Task: estimate the DFT (LDA) result for the point defect V_Sn× (6-fold site) in Mn₃Sn₂S₂ (manganese tin sulfide) [R-3m] (28 atoms per supercell, pure elements as reference) (remark: doubtful: it includes the strain energy of another functional's geometry).
Answer: formation energy 2.66 eV

Q: What does optB88-vdW give for the point defect V_As× (site 1 of 3) in Sr₂MgCu₃As₄ (strontium magnesium copper arsenide) [P-4m2] (40 atoms per supercell, pure elements as reference) (remark: doubtful: it includes the strain energy of another functional's geometry)?
A: The formation energy is 0.58 eV.

Task: estimate the hybrid DFT (HSE06) result for the point defect V_Y× (next to 1 P, 2 Pt and 3 Se) in Y₈Pt₃PSe₄ [R-3m] (32 atoms per supercell, pure elements as reference) (remark: doubtful: it includes the strain energy of another functional's geometry).
Answer: formation energy 2.87 eV

Task: estimate the hybrid DFT (HSE06) result for a neutral C interstitial in Ti2PdIn [P4/mmm] (32-atom cell, from the pure elements) (remark: doubtful: it includes the strain energy of another functional's geometry).
Answer: formation energy -1.33 eV

Task: estimate the DFT (LDA) result for the point defect Ru_Al× in TiNb₂Ru₄Al intermetallic [R-3m] (32 atoms per supercell, pure elements as reference) (remark: doubtful: it includes the strain energy of another functional's geometry).
Answer: formation energy 2.59 eV

Task: estimate the DFT (r2SCAN) result for the point defect Nb_Ti× (site 1 of 2) in Ti₃Ta₂NbRu₆ intermetallic [I4/mmm] (24 atoms per supercell, pure elements as reference).
Answer: formation energy 1.44 eV

Task: estimate the rev-vdW-DF2 result for the point defect Cᵢ× in TaWMo₂N₄ (tantalum tungsten molybdenum nitride) [C2] (24 atoms per supercell, pure elements as reference) (remark: doubtful: it includes the strain energy of another functional's geometry).
Answer: formation energy 3.65 eV

Q: What does DFT (r2SCAN) give for a neutral Ga-on-In antisite in InGaS2 [P63mc] (32-atom cell, from the pure elements) (remark: doubtful: it includes the strain energy of another functional's geometry)?
A: The formation energy is -0.31 eV.

Q: What does MACE-MPA-0 (machine-learned potential) give for the point defect V_Ag× (next to 6 Ag, 2 Au and 4 Pt) in PtAuAg₂ intermetallic [Pmm2] (32 atoms per supercell, pure elements as reference)?
A: The formation energy is 0.96 eV.

Task: estimate the PET-MAD-S 1.6 (machine-learned potential) result for the point defect Bi_Ga× (12-fold site) in Sr₅Ga₅Bi intermetallic [P-6m2] (33 atoms per supercell, pure elements as reference).
Answer: formation energy 0.50 eV

Task: estimate the DFT-PBEsol result for the point defect Po_Cu× in Ra₂CuPoO₆ [Fm-3m] (40 atoms per supercell, pure elements as reference).
Answer: formation energy -2.58 eV

Task: estimate the rVV10 result for the point defect Oᵢ× in Mo₆MnTe₆ (molybdenum manganese telluride) [C2/m] (26 atoms per supercell, pure elements as reference) (remark: not the ground state).
Answer: formation energy -0.65 eV

Q: What does DFT-PBEsol give for a neutral Ge vacancy in Mn5FeGe3 [P63/mcm] (36-atom cell, from the pure elements)?
A: The formation energy is 0.47 eV.

Task: estimate the DFT (LDA) result for the point defect Ni_Ir× (next to 10 Ir and 2 Ni) in Ir₃Ni intermetallic [Pmmm] (supercell size: 32 atoms, chemical potential limit: Ir-rich) (remark: doubtful: it includes the strain energy of another functional's geometry).
Answer: formation energy 0.43 eV

Task: estimate the rVV10 result for the point defect V_Te× (site 2 of 5) in Hf₂Pt₃Se₅Te₅ [P1] (30 atoms per supercell, pure elements as reference).
Answer: formation energy 1.73 eV

Q: What does DFT (LDA) give for the point defect Liᵢ× in potassium tantalate [R-3] (40 atoms per supercell, pure elements as reference) (remark: doubtful: it includes the strain energy of another functional's geometry)?
A: The formation energy is 0.24 eV.